DFT results

PBEsol run on Sc4As2SeS in P2/m, neutral N interstitial, 32-atom cell, from the pure elements finished: energy of formation = 0.7 eV
PBEsol run on sodium palladium hydride Na2PdH6 in Fm-3m, (111) slab, 12.5 Å film finished: electron affinity = 2.6 eV
r²SCAN+SOC run on Zr-Ta-Al compound ZrTa2Al4 in I4/mmm, (101) slab, 12.6 Å film finished: average DOS within approximately ±0.2 eV of the Fermi level = 0.492 states/eV per atom
TM run on Al4Ga4N7P in Cm, neutral Ga vacancy (site 2 of 4), 32-atom cell (remark: doubtful: the moment doesn't fit the electron count, so bands are partly filled on this k-mesh) finished: total magnetization of the cell = 2.001 μB, largest single-site spin moment (m_max) = 0.421 μB
HSE06 run on In2VO5 in Cmcm, (001) surface, 5.1 Å film (remark: doubtful) finished: electron affinity = 3.1 eV
mBEEF run on Ti2SiAs3 in P-4m2, Ta replacing Ti, 1 in 8 (remark: doubtful: it includes the strain energy of another functional's geometry) finished: ΔE_sub = 0.7 eV
r2SCAN run on Mg-Pd-Al compound Mg4PdAl, slab model of the (100) surface, about 10 Å thick (remark: doubtful) finished: average DOS within approximately ±0.2 eV of the Fermi level = 0.423 states/eV per atom
HSE03 run on lanthanum chromium phosphide LaCr2P2 in I4/mmm finished: calculated VBM–CBM gap = 0.0 eV
HSE06 run on barium copper silicide BaCuSi in P-6m2 finished: average DOS within approximately ±0.4 eV of the Fermi level = 0.581 states/eV per atom
HSE06 run on Y-Pt-Cu-Ga compound Y2Pt3CuGa4 in P-4m2, neutral native Y interstitial, 30-atom cell, from the pure elements (remark: doubtful: it includes the strain energy of another functional's geometry) finished: energy of formation = 1.5 eV
PBEsol run on potassium iron arsenide KFeAs in P4/nmm, (100) slab, 7.7 Å film finished: surface energy per unit area = 0.6 J/m^2
r²SCAN+D3(BJ) run on TiHfSe3Te in P3m1, I replacing Te, 1 in 4 finished: cell parameter a = 3.701 angstrom, lattice parameter c = 12.53 angstrom, average distance from the impurity site to the 3 nearest atoms = 2.919 angstrom, volume change per atom = 0.123 %
r²SCAN+SOC run on Sc4BBrCl4 in C2/m (remark: doubtful: it includes the strain energy of another functional's geometry) finished: E_form = -1.9 eV atom⁻¹
PBEsol run on Ce-Ni-Bi compound CeNiBi in F-43m finished: total magnetic moment per atom = 0.3 μ_B/atom
r2SCAN run on SnPo(110) surface in F-43m, 5.1 Å film finished: calculated E_g (direct) = 1.310 eV
vdW-DF-C09 run on LiC2HO2 in P-1 finished: calculated VBM–CBM gap = 2.7 eV
HISS run on Ti5Se4 in I4/m, Gd substituting for Ti (12-fold site), 1 in 15 finished: average DOS within approximately ±0.4 eV of the Fermi level = 0.186 states/eV per atom, spin polarisation in the vicinity of the Fermi level = 27.97 %, total magnetization of the cell = 13.82 μB, largest single-site spin moment (m_max) = 7.437 μB
PBEsol run on Ga3In4Te6Se in P-1, neutral Te on the Ga site (site 1 of 2), 28-atom cell finished: average DOS within approximately ±0.4 eV of the Fermi level = 0.427 states/eV per atom
r2SCAN run on Zn4Cd2S5Se in Cm, neutral Li at an interstitial site, 36-atom cell finished: maximum host-atom displacement = 0.119 angstrom
PBEsol run on strontium osmium oxide SrOs2O6 in P-31m finished: compression modulus = 100 GPa
r2SCAN run on Ti-Cu-Al compound TiCuAl in P-6m2, (11-20) slab, 8.4 Å film finished: E_vac − E_F = 4.5 eV
MACE-MPA-0 (machine-learned potential) run on Au-Sn compound Au5Sn4 in I4/m, (101) slab, 11.3 Å film finished: surface energy per unit area = 0.3 J/m^2
HSE12 run on NbTi2C3 in P-3m1, (10-10) surface, 8.0 Å film (remark: doubtful: it includes the strain energy of another functional's geometry) finished: surface energy per unit area = 4.0 J/m^2
evGW0@r²SCAN run on ZrSnSiGeO8 in I-4m2 finished: calculated VBM–CBM gap = 5.6 eV